Calculated properties

Compound & Symmetry & Theory & Result \\
\hline
Br$_2$ORu & Immm & r2SCAN+rVV10 shifted to the HSE06 gap & optical absorption edge at 10 μm⁻¹ (direct transitions only) 1.93 eV; limiting efficiency of a 0.5-micrometre-thick solar cell based on the direct absorption spectrum 23.9 % \\
Cl$_6$Tl$_4$V & P4/mnc & r2SCAN+U+rVV10 & DOS-weighted average of E − E$_{VBM}$ over occupied Cl 3p states -3.26 eV \\
Na2CaMoF8 & Pmmm & r2SCAN+U shifted to the HSE06 gap & optical absorption edge at 1 μm⁻¹ (direct transitions only) 4.65 eV; theoretical absorption edge offset above E$_g$ 1.36 eV; optical absorption edge at 10 μm⁻¹ (direct transitions only) 6.01 eV; α$_{direct}$ at λ = 589 nm 0.00 per μm; limiting efficiency of a 0.5-micrometre-thick solar cell based on the direct absorption spectrum 0.0 % \\
Hf$_2$N$_6$ScZr$_3$ & C2/m & DFT (r2SCAN) & unscreened intraband plasma energy 6.54 eV; lowest bare plasma energy over all polarisations 5.72 eV; energy of the lowest plasmon mode 3.03 eV; transparency window width above the plasmon energy 0.11 eV; negative of the ratio of the real to the imaginary part of the permittivity at 633 nm 6.0; fraction of incident sunlight absorbed by an opaque specimen 16 % \\
Hf$_2$Ru$_3$Si$_4$ & C2/c & DFT (r2SCAN) & D(E$_F$) 0.34 per eV per atom \\
AuBr$_6$I$_2$Tl & P$\bar{1}$ & r2SCAN+rVV10 & E$_{form}$ -0.27 eV atom⁻¹ \\
MnRu & Pnma & DFT (r2SCAN) & volume 13.5 Å³ per atom \\
Sc2HfPt2 & P4/mbm & DFT (r2SCAN) & intensity reflection coefficient at 450 nm 44 %; intensity reflection coefficient at 550 nm 57 %; intensity reflection coefficient at 633 nm 60 %; intensity reflection coefficient at 650 nm 62 % \\
Ge$_2$SiSr$_2$Zn & P6$_3$/mmc & DFT (r2SCAN) & intensity reflection coefficient at 450 nm 46 %; intensity reflection coefficient at 550 nm 49 %; intensity reflection coefficient at 633 nm 51 %; intensity reflection coefficient at 650 nm 50 % \\
La$_2$Rb$_3$ScTe$_6$ & C2/m & r2SCAN+rVV10 & principal component of the electric field gradient at the lanthanum site 2.64 ×10²¹ V/m²; quadrupole asymmetry parameter for lanthanum 0.05; magnitude of C$_Q$(La) 13.2 MHz; highest La NQR frequency 2.82 MHz; principal component of the electric field gradient at the scandium site -0.23 ×10²¹ V/m²; quadrupole asymmetry parameter for scandium 0.57 \\
K3FeSe3 & P21/c & r2SCAN+rVV10 shifted to the HSE06 gap & zero-frequency electronic refractive index 2.13; clamped-ion dielectric permittivity ε(∞) 4.53; refractive index at a wavelength of 589 nm 2.39; birefringence in the long-wavelength limit 0.104; optical birefringence at 589 nm 0.191; optical absorption edge at 1 μm⁻¹ (direct transitions only) 2.46 eV \\
full-Heusler AlCrRu$_2$ & - & DFT (r2SCAN) & intraband plasma frequency 2.59 eV; root-mean-square Fermi velocity 2.24 ×10⁵ m/s; resistivity–mean free path product (ρλ) 18.4 ×10⁻¹⁶ Ω m² \\
Cl$_3$Y$_2$ & C2/m & r2SCAN+rVV10 & bulk elastic modulus 36 GPa \\
Ag$_4$PdZn$_{15}$ & P4/mmm & DFT (r2SCAN) & intraband plasma frequency 8.08 eV; root-mean-square Fermi velocity 13.0 ×10⁵ m/s; resistivity–mean free path product (ρλ) 10.3 ×10⁻¹⁶ Ω m²; minimum plasma energy ħω_p 7.91 eV; largest intraband plasma frequency 8.17 eV; ρ$_{0λ}$ along the best axis 10.0 ×10⁻¹⁶ Ω m² \\
hexagonal Si$_2$Y & - & DFT (r2SCAN) & intraband plasma frequency 7.12 eV; root-mean-square Fermi velocity 7.79 ×10⁵ m/s; resistivity–mean free path product (ρλ) 8.12 ×10⁻¹⁶ Ω m²; minimum plasma energy ħω_p 5.37 eV; largest intraband plasma frequency 7.85 eV; ρ$_{0λ}$ along the best axis 6.89 ×10⁻¹⁶ Ω m² \\
Fr$_2$O$_3$Pb$_2$ & I2$_1$3 & r2SCAN+rVV10 & magnitude of C$_Q$(O) 6.23 MHz; highest O NQR frequency 1.87 MHz \\